hydrogenated amorphous silicon carbon nitride (SiCN:H) with 39 at.% H (model composition Si36N22C28H54), one He atom, at one cell's bottleneck, in a ring of 12 Si, 5 C and 7 N atoms, centred 1.76 Å from the nearest atom of the undisturbed glass, closest contact He to H 1.93 Å by transition-state theory on r2SCAN+rVV10 (remark: not checked against measurements; the glass is a bond-switching model; uncertain by an order of magnitude or more; a real film may be far more permeable) => common logarithm of that cell's permeation coefficient in mol/(m s Pa) for a dilute gas at 25 °C -20.6, common logarithm of that cell's permeation coefficient in mol/(m s Pa) for a dilute gas at 200 °C -17.8, common logarithm of that cell's permeation coefficient in mol/(m s Pa) for a dilute gas at 400 °C -16.4
Si27C18O45H54 model of porous organosilicate glass (SiCOH) with two methyls for every three silicon atoms, reaction Si-O + H2 → Si-H + H-O of one molecule with one Si-O bond, at one 1.63 Å bond picked as typical, with the attacked Si bonded to 3 O and 1 C, and the leaving O to 2 Si at an angle of 133° to the bond by transition-state theory on r2SCAN+rVV10 (remark: not checked against measurements; the glass is a bond-switching model; no tunnelling or back reaction) => log10 of the pre-exponential factor in s⁻¹ at 25 °C, including the zero-point contribution 10.2, lg k at 400 °C (rate constant k in s⁻¹, reactant molecule already beside the bond) -10.6, base-10 logarithm of the per-bond reaction rate in s⁻¹ under equilibrium with the gas phase (p = 1 bar, T = 400 °C) -14.0, log10 of the pre-exponential factor in s⁻¹ at 400 °C, including the zero-point contribution 10.1, lg k at 900 °C (rate constant k in s⁻¹, reactant molecule already beside the bond) -1.9, base-10 logarithm of the per-bond reaction rate in s⁻¹ under equilibrium with the gas phase (p = 1 bar, T = 900 °C) -5.2
the gas-phase reaction GeMe3(OMe) → GeMe2(OMe) + Me by a collision-limit estimate on r2SCAN-D4//PBE0-D3(BJ) (remark: not checked against measurements) => upper limit of log10 k∞ (k∞ in s⁻¹) at 200 °C -15.0, upper limit of log10 k∞ (k∞ in s⁻¹) at 300 °C -9.2, upper limit of log10 k∞ (k∞ in s⁻¹) at 400 °C -5.0
pristine Co(0001), reaction Ru(tmm)(CO)3 → Ru(tmm)(CO)2* + CO* (Ru(tmm)(CO)3 = tricarbonyl(trimethylenemethane)ruthenium) at a full inhibitor layer of acetic acid (bound by AcOH → C2H3O2* + ½ H2; 6.8 per nm²), less one molecule per cell,, 1.47 nm² cell, gas at 10 Pa by transition-state theory on rev-vdW-DF2//r2SCAN+rVV10 (remark: not checked against measurements; a spectator ligand has slipped on or left its metal; from a constrained structure, not a true saddle; other bonds change too; the inhibitors move aside, over an unknown barrier; the product can fall back, so it assumes a further step that takes 1 s; the top may be a constrained point on the way into the layer; with estimated vibrations) => common logarithm of the net per-site reaction rate in s⁻¹ at 150 °C, competition from other reactions ignored -24.4, common logarithm of the net per-site reaction rate in s⁻¹ at 250 °C, competition from other reactions ignored -22.7, common logarithm of the net per-site reaction rate in s⁻¹ at 350 °C, competition from other reactions ignored -21.5
Cu(111) with adsorbed RuO4 and no other surface species or termination layer, coverage 1.14 per nm², intact by rev-vdW-DF2 (remark: the same calculation in r2SCAN+rVV10 missed its lab check) => E_ad (negative values indicate attraction to the surface) -2.73 eV
interstitial hydrogen near the interface of SiO2 with Si0.75Ge0.25(110) pseudomorphically strained to Si, 0.6 Å into the Si0.75Ge0.25 from interface 2, bonded to 1 O at charge +1, bonded to 1 Si at charge -1 by TASK (remark: one site in one model; a metastable level in HSE06; the same calculation in HSE06 missed its lab check) => energy of the 0/-1 transition level relative to the valence-band edge of Si0.75Ge0.25 0.04 eV
gadolinium replacing hafnium paired with a vacancy of oxygen at the 180-degree domain wall on (010) in polar orthorhombic (Pca21) HfO2, with the tetragonal pattern reversed and the polar layers in register, which is locally Pbca, charge +1, defect at (0, 0, 0) and (0.25, -0.25, -0.25) of the non-polar parent's cell, 3-fold O site, one defect per 53 Å² of wall, wall moving with oxygen crossing the cation plane by r2SCAN+rVV10 (remark: not checked against measurements; the defect partly reverses its neighbours; the defect changes its form as the wall passes; a layer can be half reversed, so the wall's places are only nominal; the defect's form is only metastable; a lower path may be missing; uncorrected for its images' field, which can attract the wall) => domain-wall step barrier through the defect, easier direction 1.056 eV, migration barrier for the domain-wall step through the defect, harder direction 1.259 eV, maximum cumulative energy rise as the domain wall passes the defect, easier direction 1.296 eV, overall energy barrier for the domain wall to pass the defect, harder direction 1.533 eV
gas-phase EI fragmentation HfCl3(NiPr2) + e⁻ → [HfCl2(NiPr2)]⁺ (rearrangement ion) + Cl + 2e⁻ by PBE0-D3(BJ)//ωB97X-D3(BJ) (remark: not checked against measurements) => 0 K thermochemical limit for the reaction 11.39 eV
MoO2Cl2(ads) on NH-precovered Mo(110) with a NH areal density of 7.1 × 10^14 cm⁻², 1.12 nm² cell by optB88-vdW//rev-vdW-DF2 (remark: the same calculation in rev-vdW-DF2 missed its lab check on clean surfaces; the layer rearranges into a higher form than its reference, and a lower one may exist; an adsorbed state may be short-lived; it may split as it lands; the layer has a lower arrangement that the search missed; the search may have missed a lower arrangement of the layer) => adsorption energy, with more negative values meaning stronger binding -4.34 eV, shift in adsorption energy vs. the clean surface (positive if weaker) 0.61 eV
amorphous In-Ga-Zn oxide (In:Ga:Zn = 3:1:2), O atom (bonded to 3 In and 1 Zn; 2.65 Å from the defect) at an O vacancy (charge 0; the missing O was bonded to 2 In and 2 Zn; nearest metals Zn at 1.7 Å, In at 2.0 Å, Zn at 2.3 Å, In at 2.5 Å and In at 3.2 Å) by r2SCAN (remark: not checked against measurements; a learned potential made the glass; it may ionize in a larger cell; with the core hole its sign may differ) => ΔE_B(O 1s, initial state) with respect to the pristine-film O average 0.26 eV, initial-state O 1s core-level shift (CLS) from the same atom's binding energy in the pristine structure 0.19 eV
interstitial F at the coincidence interface of C54 TiSi2(001) with Ru(0001), most stable site, one solute atom per 0.79 nm², matched at 1:3 surface cells, rotated by 29.9°, Ru strained by 2% and 1.4%, with a the shortest axis and c the longest by r2SCAN (remark: an idealized interface, with no sites tried inside the Ru) => closest F-Si separation at the solute atom 1.81 Å, closest F-Ti separation at the solute atom 2.00 Å, Bader charge of the fluorine solute -0.96 e, Voronoi cell volume of the F solute 10.8 Å^3
isolated system of one neutral krypton atom and one neutral osmium atom, lowest electronic state found, positive if the Os end is positive by scalar-relativistic r2SCAN => dipole moment function μ(R) at R = 1.4 Å -0.20 D, dipole moment function μ(R) at R = 1.5 Å -0.39 D, dipole moment function μ(R) at R = 1.6 Å -0.64 D, dipole moment function μ(R) at R = 1.8 Å -0.77 D, dipole moment function μ(R) at R = 2 Å -1.53 D, dipole moment function μ(R) at R = 2.2 Å -3.49 D
the aqueous cleavage of the Si-Si bond of SiH2(SiH3)-SiH3 (a cluster model of silicon) by HF2⁻, 3 further explicit waters, etchant at 1 mol/L, associative path by ωB97M-V/C-PCM//B3LYP-D4 (remark: this method missed its lab check; in ωB97M-V/SMD it lies below a neighboring minimum, so is no barrier from that side) => Gibbs energy at 25 °C of the third activated complex (formation of the Si–F bond and transfer of hydrogen) taking the separated reactants as zero 103.6 kJ/mol
wurtzite Al0.67Sc0.33N doped with O (12.5% of anion sites), charge-compensated by cation vacancies (4.17% of cation sites), stress-free, one quasi-random Al30Sc16N42O6 cell by HSE06 on r2SCAN+rVV10 geometries (remark: this method missed its lab check) => calculated bandgap (counting any defect levels) 4.5 eV
zinc-blende-structured GaN with 4.17 compensating cation vacancies per 100 cation sites and 4.17 compensating N vacancies per 100 N sites, stress-free, Ga46N46 cell by r2SCAN+rVV10 => average effective coordination number of Ga 3.9, average bond distance of Ga to its bonded neighbors 1.935 Å, average effective coordination number of N 3.9, average bond distance of N to its bonded neighbors 1.936 Å
SiH3I adsorbed on Si-terminated ZrSi2(021) (axes c < a < b) by rev-vdW-DF2 => change in zero-point energy upon adsorption 0.02 eV, q_ads (Bader) -0.15 e, work-function difference between the surface with and without the adsorbate, one adsorbate per 0.92 nm² 0.21 eV, top harmonic vibrational frequency of the adsorbed species 2197 1/cm
TaClBr3 → TaBr3 + Cl (gas phase) by B2GP-PLYP-D3(BJ)//ωB97X-D3(BJ) (remark: not checked against measurements; a ground state's spin is unsure) => D_0 4.58 eV
a 2-atom Cu cluster on Ir(111), lowest form found, unreacted with the surface by RPBE (remark: the same calculation in r2SCAN+rVV10 missed its lab check) => binding energy per atom relative to isolated adatoms (positive = bound) 0.05 eV, energy to remove one atom from the cluster as an isolated adatom 0.10 eV, formation energy per atom relative to the bulk metal 0.24 eV, binding energy per atom relative to free atoms (positive = bound) 2.80 eV
amorphous Ga2O3, O atom (bonded to 4 Ga; 3.07 Å from the defect) at interstitial H (charge +1; as a hydroxyl; nearest metals Ga at 2.5 Å, Ga at 2.6 Å, Ga at 2.9 Å, Ga at 3.0 Å and Ga at 3.3 Å) by r2SCAN (remark: such values missed their lab check; a learned potential made the glass) => ¹⁷O quadrupolar coupling constant C_Q 3.67 MHz, asymmetry parameter η of the electric field gradient tensor 0.31
Si(100)-(2×1), with one H on each dimer atom, TiBr4 adsorbed, 1.18 nm² cell, gas at 10 Pa by transition-state theory on HSE06-D3(BJ)//r2SCAN+rVV10 (remark: not checked against measurements) => log10 θ_mol,eq (fractional, non-reactive) at 250 °C -7.4
otherwise clean Si0.5Ge0.5(001)-(2×1) coherently strained to Si (−2.0% strain), reaction Cl* + H* → HCl(g) (recombinative desorption) at the two atoms of one dimer (Si-Cl and Ge-H), 2.36 nm² cell by RPBE//r2SCAN+rVV10 (remark: r2SCAN+rVV10 missed its lab check on barriers; no saddle was found; one random arrangement of the alloy) => E_a 1.82 eV, overall energy barrier including desorption (largest rise from any state to a later one) 2.00 eV
decomposition of chemisorbed or physisorbed CH3C(CH2)CH3 to surface-bound CH3C(CH2)CH2 and H on Al/Ni-terminated NiAl(110) by harmonic transition-state theory on r2SCAN+rVV10//rev-vdW-DF2 (remark: the same calculation in rev-vdW-DF2 missed its lab check on barriers) => base-10 logarithm of the forward reaction rate constant in s⁻¹ at 200 °C 3.3, base-10 logarithm of the forward reaction rate constant in s⁻¹ at 300 °C 4.8, base-10 logarithm of the forward reaction rate constant in s⁻¹ at 400 °C 5.9, log10 k_b (s⁻¹ per site, unit coverages) at 300 °C 6.7, log10 of the reactive uptake coefficient per gas-surface collision at T = 300 °C -6.4
gas-phase reaction SnMe3(CH2tBu) → SnMe3 + CH2tBu by a collision-limit estimate on r2SCAN-D4//PBE0-D3(BJ) (remark: not checked against measurements) => upper limit of log10 k∞ (k∞ in s⁻¹) at 200 °C -7.8, upper limit of log10 k∞ (k∞ in s⁻¹) at 300 °C -2.9, upper limit of log10 k∞ (k∞ in s⁻¹) at 400 °C 0.5
Cu_Al at the Σ5 (310)[001] STGB of CsCl-type RuAl, one solute atom per 0.84 nm² by r2SCAN (remark: not checked against measurements) => solute segregation energy to the energetically preferred site from a substitutional site in bulk RuAl (negative if bound) -0.83 eV